First-principles data

zeta′-Au5Sn, -0.8% biaxial strain in the (10-10) plane by LDA => average DOS within approximately ±0.2 eV of the Fermi level 0.266 states/eV per atom, mean biaxial stress (tension positive) -1.448 GPa
CN3Nb2Ti2 (space group Pmmm, no. 47), +2% biaxial strain in the (100) plane by PBEsol (remark: doubtful: the k-mesh, or the interpolation on it, may be too coarse) => average DOS within approximately ±0.2 eV of the Fermi level 0.403 states/eV per atom
Ca3Pb (space group Pm-3m), +2% biaxial strain in the (110) plane by WC (remark: doubtful: the average over energy may be far from the value at the Fermi level itself, and can even change the other way) => average DOS within approximately ±0.2 eV of the Fermi level 0.779 states/eV per atom, mean magnitude of the group velocity on the Fermi surface 1.674 10⁵ m/s
Sn (space group Pm-3m, no. 221) by rev-vdW-DF2 (remark: doubtful) => average DOS within approximately ±0.2 eV of the Fermi level 0.600 states/eV per atom, mean magnitude of the group velocity on the Fermi surface 13.08 10⁵ m/s
MnFe3 (space group P4/mmm) by PBE => average DOS within approximately ±0.2 eV of the Fermi level 0.980 states/eV per atom, mean magnitude of the group velocity on the Fermi surface 2.458 10⁵ m/s, spin polarization around the Fermi energy 41.34 %, highest spin magnetic moment among all atomic sites 2.290 μB
AlAs3Ni4 (space group P-6m2, no. 187), -1% uniaxial strain along [0001] by PBE => average DOS within approximately ±0.2 eV of the Fermi level 0.547 states/eV per atom
Hf5Al2C3 (space group R-3m), -3.6% biaxial strain in the (0001) plane by rVV10 (remark: doubtful) => average DOS within approximately ±0.2 eV of the Fermi level 0.292 states/eV per atom
double perovskite La2CrFeO6 (space group R-3), -3% uniaxial strain along [0001] by PBE (remark: not the ground state) => average DOS within approximately ±0.2 eV of the Fermi level 0.617 states/eV per atom, spin polarization around the Fermi energy 15.65 %, highest spin magnetic moment among all atomic sites 3.813 μB, strain energy per atom 7.302 meV atom⁻¹, longitudinal stress in uniaxial tension (+) or compression (−) -6.172 GPa
ordered W0.5Mo0.5 (space group P21/m, no. 11) by MS2 => average DOS within approximately ±0.2 eV of the Fermi level 0.508 states/eV per atom, mean magnitude of the group velocity on the Fermi surface 7.460 10⁵ m/s
rutile-type O2W, +3% biaxial strain in the (001) plane by LDA => average DOS within approximately ±0.2 eV of the Fermi level 0.233 states/eV per atom, strain energy per atom 41.85 meV atom⁻¹, mean biaxial stress (tension positive) 20.24 GPa
AsGa (space group P63/mmc, no. 194) by SCAN (remark: doubtful) => average DOS within approximately ±0.2 eV of the Fermi level 0.076 states/eV per atom
TiMoCN (space group P3m1) by PBEsol => average DOS within approximately ±0.2 eV of the Fermi level 0.369 states/eV per atom